DFT results

- HfO2 (Pca21), interstitial O next to interstitial O, charge -1, spin 1/2, about C1 symmetry, nucleus: O with 1 O at 2.01 Å and 3 Hf at 2.05 to 2.29 Å, part of the defect, 2.01 Å from the atom with the most spin: r²SCAN on HSE06 geometries (remark: this charge is never the stable one; the electron may be partly the host's own; in a test radical the isotropic part was over 25% off the all-electron value) ¹⁷O isotropic hyperfine coupling constant -99.7 MHz, uniaxial hyperfine constant b of the oxygen-17 nucleus (A∥ = a + 2b) -60.6 MHz
- monoclinic ZrO2 (P21/c), Ga on Zr's site next to Nb on Zr's site, charge +1, spin 1/2, about C1 symmetry, nucleus: O with 1 Ga at 2.15 Å and 2 Zr at 2.27 to 2.31 Å, with the most spin: PBEsol on HSE06 geometries (remark: a lower, rearranged state exists) ¹⁷O isotropic hyperfine coupling constant -23.7 MHz, uniaxial hyperfine constant b of the oxygen-17 nucleus (A∥ = a + 2b) -88.4 MHz, oxygen-17 quadrupole coupling constant (QCC) -8.52 MHz, ∫(ρ↑ − ρ↓) dV over the atom's Voronoi cell 0.615 electrons
- alpha-Al2O3 (R-3c), C on Al's site next to Ge on Al's site, charge +1, spin 1/2, about C3 symmetry, nucleus: O with 4 Al at 1.84 to 1.97 Å, 2.57 Å from the atom with the most spin, mean of 3 alike: DD-PBE0 on HSE06 geometries ¹⁷O isotropic hyperfine coupling constant -6.89 MHz, uniaxial hyperfine constant b of the oxygen-17 nucleus (A∥ = a + 2b) -2.76 MHz, oxygen-17 quadrupole coupling constant (QCC) 2.50 MHz, ∫(ρ↑ − ρ↓) dV over the atom's Voronoi cell 0.017 electrons
- ordered Hf<sub>0.5</sub>Zr<sub>0.5</sub>O<sub>2</sub> (Pc, monoclinic), lanthanum–vacancy defect pair (La<sub>Hf</sub>–V<sub>O</sub>), polar orthorhombic phase, Hf and Zr in alternate (001) planes, charge 0, spin 1/2, on the O site with 2 Hf and 1 Zr at a mean 2.11 Å, about C1 symmetry, nucleus: O with 1 Hf at 2.10 Å, 2 Zr at 2.13 to 2.26 Å and 1 La at 2.49 Å, 5.95 Å from the atom with the most spin: DD-PBE0 on HSE06 geometries ¹⁷O isotropic hyperfine coupling constant -8.30 MHz, uniaxial hyperfine constant b of the oxygen-17 nucleus (A∥ = a + 2b) -1.16 MHz, ∫(ρ↑ − ρ↓) dV over the atom's Voronoi cell 0.009 electrons